[r2SCAN meta-GGA] In₄S₃ [Pnnm, No. 58]: theoretical density = 5.05 g/cm3, energy relative to competing phases = 17 meV/atom, cohesive energy per atom = 3.23 eV per atom
[r2SCAN meta-GGA] Sr₃FeVReO₉ [P4mm, No. 99]: theoretical density = 6.49 g/cm3, energy relative to competing phases = 62 meV/atom, cohesive energy per atom = 5.79 eV per atom, DOS(EF) = 0.16 per eV per atom
[r2SCAN meta-GGA] ScGaAs2 [Pmc21]: theoretical density = 4.33 g/cm3, energy relative to competing phases = 326 meV/atom, cohesive energy per atom = 3.85 eV per atom
[r2SCAN meta-GGA] Ba₄PbBi₂SnO₁₂ [R3̄, No. 148]: theoretical density = 7.81 g/cm3, cohesive energy per atom = 4.72 eV per atom, DOS(EF) = 0.105 per eV per atom
[r2SCAN meta-GGA] Sc3Hf3Os4Ir2 [Pmm2]: theoretical density = 14.95 g/cm3, energy relative to competing phases = 12 meV/atom, cohesive energy per atom = 7.34 eV per atom, DOS(EF) = 0.17 per eV per atom
[r2SCAN meta-GGA] V₃O₄ [I4₁32, No. 214]: theoretical density = 4.99 g/cm3, energy relative to competing phases = 48 meV/atom, cohesive energy per atom = 6.13 eV per atom
[r2SCAN+U] CrSbSiO₆ [P3̄1c, No. 163]: theoretical density = 5.81 g/cm3
[r2SCAN meta-GGA] Tl8CaO5 [R-3m]: theoretical density = 9.31 g/cm3, energy relative to competing phases = 2 meV/atom, cohesive energy per atom = 3.39 eV per atom
[r2SCAN meta-GGA] Mg₈Ti₃TaCO₇N₄ [P6₃mc, No. 186]: theoretical density = 5.07 g/cm3, energy relative to competing phases = 20 meV/atom, cohesive energy per atom = 5.80 eV per atom, DOS(EF) = 0.10 per eV per atom
[r2SCAN+rVV10] Cs8Rb3O4 [P-3m1]: theoretical density = 3.28 g/cm3, energy relative to competing phases = 52 meV/atom, cohesive energy per atom = 2.24 eV per atom, DOS(EF) = 0.20 per eV per atom
[r2SCAN+U] MgFeTi₄O₁₀ [Amm2, No. 38]: theoretical density = 3.89 g/cm3, energy relative to competing phases = 1 meV/atom; vs experimental value: Mg0.5Fe0.5Ti2O5 (alloy, pseudobrookite, Cmcm): density 3.904 g/cm³ (X-ray)
[r2SCAN meta-GGA] Lu₉Fe₅C₉ [P2₁/m, No. 11]: theoretical density = 9.88 g/cm3, energy relative to competing phases = 60 meV/atom, cohesive energy per atom = 6.02 eV per atom, DOS(EF) = 0.26 per eV per atom
[r2SCAN+U] Ra₂BaCoO₄(O₂) [P1̄, No. 2]: theoretical density = 6.76 g/cm3
[r2SCAN meta-GGA] Mg₂TaN₃ [Cmc2₁, No. 36]: theoretical density = 5.70 g/cm3, energy relative to competing phases = 53 meV/atom, cohesive energy per atom = 5.56 eV per atom
[r2SCAN meta-GGA] LiLu₂AgMg₈S₁₂ [C2, No. 5]: theoretical density = 3.93 g/cm3, energy relative to competing phases = 17 meV/atom, cohesive energy per atom = 4.28 eV per atom
[r2SCAN meta-GGA] MnNiAl₂ [I4/mmm, No. 139]: theoretical density = 5.46 g/cm3, energy relative to competing phases = 82 meV/atom, cohesive energy per atom = 4.18 eV per atom, DOS(EF) = 0.56 per eV per atom